DFT results

According to PBEsol, Hf<sub>0.5</sub>Zr<sub>0.5</sub>O<sub>2</sub>, tetragonal, S.G. P42/nmc, 18.8% of cation sites occupied by Ti (fully relaxed, single Hf<sub>13</sub>Zr<sub>13</sub>Ti<sub>6</sub>O<sub>64</sub> SQS) (remark: not checked against measurements; the tetragonal cell is distorted, and is tetragonal only on average) has a calculated E<sub>g</sub> (counting any defect levels) of 3.08 eV.

According to transition-state theory on r²SCAN+rVV10, the reaction Ru(dmbd)(CO)3 → Ru(dmbd)(CO)2* + CO* (Ru(dmbd)(CO)3 = tricarbonyl(2,3-dimethylbutadiene)ruthenium) at a full inhibitor layer of ethanol (bound by EtOH → C2H5O* + ½ H2; 5.7 per nm²) on Ru(0001) (clean surface) (1.57 nm² surface unit cell, gas-phase pressure of 10 Pa) (remark: not checked against measurements; from a constrained structure, not a true saddle; the inhibitors move aside, over an unknown barrier; the top may be a constrained point on the way into the layer; with estimated vibrations) has a common logarithm of the net per-site reaction rate in s⁻¹ at 150 °C, competition from other reactions ignored of -11.7, a common logarithm of the net per-site reaction rate in s⁻¹ at 250 °C, competition from other reactions ignored of -10.0 and a common logarithm of the net per-site reaction rate in s⁻¹ at 350 °C, competition from other reactions ignored of -8.7.